Calculated properties

crystal; symmetry; method; result
Ca6Ag2P; P2_1/c; DFT-r2SCAN; "Ag 4d orbital occupancy per atom 9.9; occupied Ag 4d band center relative to the Fermi level -4.98 eV; P 3p orbital occupancy per atom 5.0; occupied P 3p band center relative to the Fermi level -2.52 eV"
Cs2PbCu2Br6; C2/m; r²SCAN+rVV10; "average Bader volume per Cs atom 41.1 Å3; average Bader volume per Pb atom 25.0 Å3; average Bader volume per Cu atom 15.9 Å3; average Bader volume per Br atom 39.4 Å3"
BaSrSbI; R3m; r²SCAN+rVV10; heat of formation -1.58 eV/atom
RhAsSe; Pca2_1; DFT-HSE06; calculated VBM–CBM gap 1.46 eV
C10H10Br2CdN2S2; Fdd2; r²SCAN+rVV10; "density-of-states mass of conduction electrons 4.6 mₑ; effective density of states at the conduction band edge at room temperature 2.5e+20 per cm³; energy offset of the second conduction band from the first 0.00 eV; hole mass 3.1 mₑ; valence band DOS mass 5.3 mₑ; VB effective density of states at room temperature 3e+20 per cm³"
Hf4Ag3Au; P4mm; DFT-r2SCAN; average volume per atom 19.3 Å3/atom
CsCuRhBr6; C2; r²SCAN+rVV10; "effective hole mass along a direction 15° from the a axis 8.6 mₑ; m*h,b 13 mₑ; hole effective mass at 15° from the normal to the ab plane 39 mₑ"
V4AuGeN2; P-6m2; DFT-r2SCAN; net magnetization 0.01 μ_B/atom
V4MoSn; Cmmm; DFT-r2SCAN; (ρλ)_max (worst transport axis) 23.0 ×10⁻¹⁶ Ω m²
Na2Cu2(P2O7)F2; C2/c; DFT-r2SCAN; "modulus of rigidity (G) 30.1 GPa; elastic modulus (E) 77.1 GPa; Poisson's ratio ν 0.28; crystal density 3.68 g cm⁻³; bulk modulus under hydrostatic loading 56.9 GPa; universal anisotropy 1.6"
CaAmO(BO3); Pnma; DFT-r2SCAN; saturation magnetisation μ_0M_s 0.73 T
Cu10Mn2Sb4S13; I-42m; DFT-r2SCAN; "mean net atomic charge of Cu from Bader analysis 0.51 e; mean net atomic charge of Mn from Bader analysis 1.13 e; mean net atomic charge of Sb from Bader analysis 1.06 e; mean net atomic charge of S from Bader analysis -0.89 e"
Ca2Ag3Al5; P-4m2; DFT-r2SCAN; "shortest Ag–Al bond length 2.56 Å; shortest Al–Al bond length 2.67 Å; shortest Ag–Ag bond length 2.76 Å; shortest Ca–Ag bond length 3.15 Å"
TbRu2Si2; I4/mmm; DFT-r2SCAN; "ε′(633 nm) 5.6; imaginary dielectric function ε2(633 nm) 15"
ScZrNi; Pnma; DFT-r2SCAN; "mean net atomic charge of Sc from Bader analysis 1.39 e; mean net atomic charge of Zr from Bader analysis 1.04 e; mean net atomic charge of Ni from Bader analysis -2.43 e"
CaY2Ag2; P4/mbm; DFT-r2SCAN; heat of formation -0.21 eV/atom
MnFe3; P6_3/mmc; DFT-r2SCAN; average volume per atom 12.0 Å3/atom
KAgUTe3; Cmcm; r²SCAN+rVV10; heat of formation -0.94 eV/atom
Zr3Pt; Cmcm; DFT-r2SCAN; "imaginary part of the dielectric constant due to interband transitions at 3 eV 16; imaginary part of the dielectric constant due to interband transitions at 5 eV 10"
Zr3Cu2; I4/mmm; DFT-r2SCAN; heat of formation -0.08 eV/atom
CaLaMg; I4mm; DFT-r2SCAN; "Ca 3d projected DOS at the Fermi level (states/eV per Ca atom) 0.50; La 5d projected DOS at the Fermi level (states/eV per La atom) 1.81; La 4f projected DOS at the Fermi level (states/eV per La atom) 0.12"
Ta2NbSe4S2; P3m1; DFT-HSE06; calculated VBM–CBM gap 0.00 eV
RbHg2InF8; P-1; DFT-r2SCAN; "hole effective mass along a direction 21° from [1−10] 1.1 mₑ; hole effective mass along a direction 9° from [01−1] 4.3 mₑ; hole effective mass along a direction 12° from [110] 7.5 mₑ"
Ti6IrPd; Pm-3; DFT-r2SCAN; "slope of ln(magnetic moment) vs. ln(volume) 1.57; bulk modulus under hydrostatic loading 159 GPa"